Simulation summary

When the reaction NH2* → NH* + H* on Ru(10-15) is calculated with r²SCAN+rVV10//rev-vdW-DF2 (remark: the same calculation in rev-vdW-DF2 missed its lab check), the reaction barrier measured from the adsorbed reactant is 1.19 eV.
We ran HSE06 on r²SCAN geometries on Ni interstitial in hydrogenated amorphous silicon carbonitride (a-SiCN:H, 39 at.% H) (in charge state +1, E$_F$ = (E$_{VBM}$ + E$_{CBM}$)/2, averaged over the most favourable site per cell) (remark: not checked against measurements; the glass is a bond-switching model; the glass settled further in some cells) and found that its incorporation energy relative to an isolated Ni atom is -1.90 eV.
When Si(111), with one H on each top Si atom, after adsorbing 3.5 HF per nm² (1.15 nm² cell) is calculated with r²SCAN+rVV10 (remark: a rebuilt layer, which a real surface needn't reach), the mean net atomic charge (Bader) before modification, surface Si that gains 1 added H neighbors is 0.34 e, the average Bader charge on surface Si atoms with 1 added H, after surface modification is 1.04 e, the avg. Si-Si back bond length, surface before modification, intact bonds, surface Si with 1 added H is 2.351 Å and the mean d(Si–Si) of intact back bonds, post-modification, surface Si with 1 added H is 2.344 Å.
We ran LAK on r²SCAN geometries on an O atom (bonded to 2 In and 1 Ga; 3.73 Å from the defect) at interstitial H (charge -1; as a hydroxyl; nearest metals In at 2.4 Å, In at 2.5 Å, In at 2.6 Å, In at 2.9 Å and In at 3.1 Å) in amorphous phase of In-Ga-Zn-O with 10:1:1 cation stoichiometry (remark: such values missed their lab check; a learned potential made the glass; it may ionize in a larger cell; metals trap two of the electrons, and in HSE06 such forms are almost never as stable as charge +1) and found that its ¹⁷O quadrupole coupling constant (C_Q) is 4.45 MHz.
We ran DD-PBE0 on HSE06 geometries on Al on La's site in hexagonal La2O3 (P-3m1) (charge +1, spin 1/2, about Cs symmetry, nucleus: La with 7 O at 2.35 to 2.77 Å, 4.98 Å from the atom with the most spin, mean of 2 alike) and found that its atomic spin population (Voronoi partitioning) is 0.000 electrons.
When an In atom (bonded to 6 O at 2.07 to 2.62 Å) in amorphous InGaZnO$_4$ with a low mass density of 4.75 g cm⁻³ (defect-free, melt-quenched sample 5) is calculated with HSE06 on r²SCAN geometries (remark: such values missed their lab check, which had only other elements; a learned potential made the glass), the ¹¹⁵In C_Q is 377 MHz.
When monoclinic (P21/c) ZrO2 with La on 12.5% of the cation sites, Ge on 6.25% of the cation sites and compensating vacancies on 3.12% of the O sites (stress-free, one quasi-random Zr26La4Ge2O62 cell) is calculated with r²SCAN+rVV10, the density is 5.880 g cm⁻³ and the effective IR-active phonon frequency is 324 cm-1.
When the aqueous cleavage of the Ge-Ge bond of GeH3-GeH3 (a cluster model of germanium) by HF (3 extra explicit H2O, [etchant] = 1 M, direct route, no adduct) is calculated with LC-ωPBE-D3(BJ)/SMD//B3LYP-D4 (remark: this method missed its lab check; ωB97M-V's barriers for Ge and SiGe are far above those from measured etch rates), the effective activation Gibbs energy at 25 °C (maximum rise above the lowest preceding minimum, reactants included) is 167.4 kJ/mol and the log₁₀(k$_{TST}$/s⁻¹) per bond (25 °C, [etchant] = 1 M) is -16.5.
When gaseous HfCl4(py) (name: tetrachloro(pyridine)hafnium) is calculated with ωB97X-D3(BJ), the shortest center-to-ligand Hf-Cl distance is 2.344 Å, the center-to-ligand d$_{max}$(Hf–Cl) is 2.356 Å, the r(Hf-N) is 2.419 Å, the minimum bond angle θ(Cl–Hf–Cl) is 96 degrees, the maximum Cl-Hf-Cl angle is 119 degrees and the smallest ∠(Cl–Hf–N) is 82 degrees.
We ran optB88-vdW on TiCl$_4$ on unpassivated C54-TiSi$_2$(001) (coverage 0.64 per nm², reacted: split into TiCl3 (on Si and Ti) and Cl (on Ti), 1 Ti-Cl bond opened) (remark: not checked against measurements; the thin slab distorts; the surface is metastable, as it has a lower form) and found that its reactive adsorption energy E$_{ads}$ vs. gas-phase adsorbate (more negative = stronger binding) is -4.25 eV.
When interstitial H in amorphous In2O3 is calculated with HISS (remark: a learned potential made the glass; not checked against measurements; some of its traps are shallow in r2SCAN, and may ionise in a larger cell), the σ[ε(+1/-1)], site-to-site is 0.29 eV and the spread (1σ) of the +1/-1 defect transition level over sites, once any downhill hop has occurred in each charge state is 0.28 eV.
We ran r²SCAN+rVV10 on the reaction Si-N + H2S → Si-SH + H-N of one molecule with one Si-N bond in amorphous SiN:H network in which H makes up 20% of the atoms (Si$_{44}$N$_{62}$H$_{26}$ cell) (at one 1.79 Å bond picked for a low transition state, for a low product and as typical, with the attacked Si bonded to 1 H and 3 N, and the leaving N to 1 H and 2 Si at angles of 109° and 136° to the bond, at the transition state) (remark: the glass is a bond-switching model) and found that its imaginary vibrational frequency with the remaining glass atoms frozen is 665 cm-1, its Si(attacked)–N(leaving) distance is 1.87 Å, its interatomic distance from the attacked Si center to the S of the reacting molecule is 3.15 Å, its distance between the S of the molecule and the transferred H is 1.55 Å and its interatomic distance between the departing N and the migrating H is 1.40 Å.
We ran HSE06 on a complex of one oxygen vacancy and one added nitrogen atom near the boundary between an amorphous Al$_2$O$_3$ film and bixbyite-phase In$_2$O$_3$(001) (in the bixbyite In$_2$O$_3$ region, d = 2.4 Å from interface 1) (remark: one site in one model) and found that its total spin magnetization in charge state 0 is 1 Bohr magnetons, its shortest bond distance from the N atom, to a neighbouring In, charge state 0 is 2.123 Å, its IAO-based partial atomic charge on N at total charge 0 is -0.69 e and its largest atomic Hirshfeld spin population, on N, charge state 0 is 0.74 Bohr magnetons.
We ran r²SCAN+rVV10 on a substrate-free HfO$_2$ film 8 cation layers thick, cut parallel to the (112) plane of the tetragonal P42/nmc crystal (Miller indices refer to a 3.6 × 3.6 × 5.2 Å cell, 1 O per 36 Å² cell on each surface replaced by 2 F each) (remark: the same calculation in HSE06 missed its lab check; it may have no barrier to the lower form; only metastable; the k-mesh can miss a band edge) and found that its ionisation energy I from bulk E$_v$ (mean of top and bottom faces) is 9.12 eV.
We ran RPBE//rev-vdW-DF2 on the reaction 3 Rh(CH2CHCH2)3(g) + 4 SiH3CH3(g) → Rh3Si4(s) + 31/3 CH3CHCH2(g) + 7/2 H2(g) (remark: this method missed its lab check, putting depositions too far uphill) and found that its reaction energy from total electronic energies is -9.23 eV, its ΔG$_{rxn}$ (200 °C, each gas at 1 bar) is -14.22 eV, its ΔG$_{rxn}$ (300 °C, each gas at 1 bar) is -15.27 eV and its ΔG$_{rxn}$ (400 °C, each gas at 1 bar) is -16.32 eV.
When MoOCl4 adsorbed on amorphous SiO$_2$ functionalized with 4.1 Si-CH$_3$ groups per square nanometer (1.45 nm² surface unit cell) is calculated with transition-state theory on ωB97M-V//r²SCAN+rVV10 (remark: not checked against measurements; one patch of a glass that a learned potential made; the slab may have a lower form), the Arrhenius activation energy for molecular desorption (250 °C) is 0.55 eV, the log10 of the first-order rate constant for molecular desorption in s⁻¹ at 150 °C is 10.2, the log10 of the first-order rate constant for molecular desorption in s⁻¹ at 250 °C is 11.5, the log10 of the first-order rate constant for molecular desorption in s⁻¹ at 350 °C is 12.4 and the log10 of the first-order rate constant for molecular desorption in s⁻¹ at 450 °C is 12.9.